Computed values

formula	space group	method	result
O5 S1 Ti1	#62	r2SCAN	electrons per atom (filled shells, Ti 3d) 2.0; band centre from the valence band top (filled shells, Ti 3d) -3.67 eV; electrons per atom (filled shells, S 3p) 1.2; band centre from the valence band top (filled shells, S 3p) -6.78 eV; electrons per atom (filled shells, O 2p) 4.8; band centre from the valence band top (filled shells, O 2p) -3.19 eV
Hf2 Mg3	#166	r2SCAN	electrons per atom (filled shells, Hf 5d) 3.2; band centre from the Fermi level (filled shells, Hf 5d) -1.71 eV
C4H12F6N2Si	#15	r2SCAN+rVV10	electrons per atom (filled shells, N 2p) 3.8; band centre from the valence band top (filled shells, N 2p) -5.56 eV; electrons per atom (filled shells, H 1s) 0.6; band centre from the valence band top (filled shells, H 1s) -4.19 eV; electrons per atom (filled shells, Si 3p) 0.6; band centre from the valence band top (filled shells, Si 3p) -3.87 eV
P3 Sr1	#12	r2SCAN	electrons per atom (filled shells, P 3p) 3.8; band centre from the valence band top (filled shells, P 3p) -3.75 eV
Rh3 Zr7	#186	r2SCAN	electrons per atom (filled shells, Zr 4d) 3.0; band centre from the Fermi level (filled shells, Zr 4d) -1.84 eV; electrons per atom (filled shells, Rh 4d) 8.3; band centre from the Fermi level (filled shells, Rh 4d) -3.32 eV
Ni(NO3)3	Ima2	r2SCAN+U	electrons per atom (filled shells, Ni 3d) 8.1; band centre from the Fermi level (filled shells, Ni 3d) -3.28 eV; electrons per atom (filled shells, N 2p) 1.8; band centre from the Fermi level (filled shells, N 2p) -8.05 eV; electrons per atom (filled shells, O 2p) 4.4; band centre from the Fermi level (filled shells, O 2p) -3.58 eV
Eu1 O4 Ta1	#15	r2SCAN	electrons per atom (filled shells, Eu 5d) 1.1; band centre from the valence band top (filled shells, Eu 5d) -3.23 eV; electrons per atom (filled shells, Eu 4f) 6.2; band centre from the valence band top (filled shells, Eu 4f) -0.91 eV; electrons per atom (filled shells, Ta 5d) 2.4; band centre from the valence band top (filled shells, Ta 5d) -3.74 eV
Ge1 Ir4 Sn3 Sr2	#115	r2SCAN	electrons per atom (filled shells, Ir 5d) 8.3; band centre from the Fermi level (filled shells, Ir 5d) -2.57 eV; electrons per atom (filled shells, Sn 5s) 1.5; band centre from the Fermi level (filled shells, Sn 5s) -8.07 eV; electrons per atom (filled shells, Sn 5p) 2.8; band centre from the Fermi level (filled shells, Sn 5p) -3.52 eV
Cd5 Rh2	#55	r2SCAN	electrons per atom (filled shells, Rh 4d) 8.9; band centre from the Fermi level (filled shells, Rh 4d) -1.98 eV; electrons per atom (filled shells, Cd 4d) 10; band centre from the Fermi level (filled shells, Cd 4d) -9.15 eV
ScPd2Pt5	I4/mmm	r2SCAN	electrons per atom (filled shells, Sc 3d) 1.8; band centre from the Fermi level (filled shells, Sc 3d) -3.31 eV; electrons per atom (filled shells, Pd 4d) 9.3; band centre from the Fermi level (filled shells, Pd 4d) -2.63 eV; electrons per atom (filled shells, Pt 5d) 8.9; band centre from the Fermi level (filled shells, Pt 5d) -3.37 eV
Ca2Zn2I	P63/mmc	r2SCAN+rVV10	electrons per atom (filled shells, Zn 3d) 10; band centre from the Fermi level (filled shells, Zn 3d) -7.26 eV; electrons per atom (filled shells, I 5p) 5.7; band centre from the Fermi level (filled shells, I 5p) -5.00 eV
Ni1 Sc2 Si1	#38	r2SCAN	electrons per atom (filled shells, Sc 3d) 1.8; band centre from the Fermi level (filled shells, Sc 3d) -1.82 eV; electrons per atom (filled shells, Ni 3d) 8.9; band centre from the Fermi level (filled shells, Ni 3d) -2.04 eV; electrons per atom (filled shells, Si 3p) 3.4; band centre from the Fermi level (filled shells, Si 3p) -2.77 eV